When the Vac_{C}-N_{C} complex in 4H-SiC (4H polytype, charge 0, spin 1/2, on the hexagonal site of C and the quasi-cubic site of C, about Cs symmetry, nucleus: C with 4 Si at 1.87 to 2.01 Å, 3.43 Å from the atom with the most spin, mean of 2 alike) is calculated with DD-PBE0 on HSE06 geometries, the carbon-13 contact hyperfine coupling is 34.3 MHz, the dipolar ¹³C hyperfine coupling constant T (A∥ = a_iso + 2T) is 4.48 MHz and the net spin within the atom's Voronoi cell is 0.047 electrons.